Calculated properties

Task: estimate the PBE0-D3(BJ)/SMD//B3LYP-D4 with 12 explicit outer waters result for the aqueous equilibrium [Cd(C2H4NO2)(H2O)4]⁺ ⇌ [Cd(C2H4NO2)(OH)(H2O)3] + H⁺ (ligand, in any protonation state: glycinate) (remark: the same calculation in ωB97M-V/SMD missed its lab check; the method's mean absolute error on like measurements is 2.2 log units).
Answer: acidity constant pK_a at 25 °C 10.6

Q: What does LC-ωPBE-D3(BJ)/SMD//B3LYP-D4 with no outer waters and a literature proton hydration energy give for the aqueous equilibrium [Sr(C2H4NO2)(H2O)7]⁺ ⇌ [Sr(C2H4NO2)(OH)(H2O)6] + H⁺ (ligand, in any protonation state: glycinate) (remark: the same calculation in ωB97M-V/SMD missed its lab check; the method's mean absolute error on like measurements is 4.1 log units)?
A: The acidity constant pK_a at 25 °C is 19.4.

Q: What does r2SCAN-D4/SMD//B3LYP-D4 with 12 explicit outer waters give for the reaction [Sn(H2PO4)(OH)3(H2O)2](aq) ⇌ [Sn(HPO4)(OH)3(H2O)2]⁻(aq) + H⁺(aq) (ligand, in any protonation state: phosphate) (remark: the same calculation in ωB97M-V/SMD missed its lab check; the method's mean absolute error on like measurements is 2.6 log units)?
A: The acidity constant pK_a at 25 °C is 1.5.

Q: What does ωB97M-V/SMD//B3LYP-D4 with no outer waters and a literature proton hydration energy give for the loss of one H⁺ and 3 H2O from [Hg(C3H4N2)(H2O)5]²⁺ to give [Hg(C3H4N2)(OH)(H2O)]⁺ in aqueous solution (ligand, in any protonation state: pyrazole) (remark: this method missed its lab check; the method's mean absolute error on like measurements is 4.1 log units)?
A: The acidity constant pK_a at 25 °C is -4.4 and the standard molar Gibbs energy of reaction at 25 °C is -25.0 kJ mol⁻¹.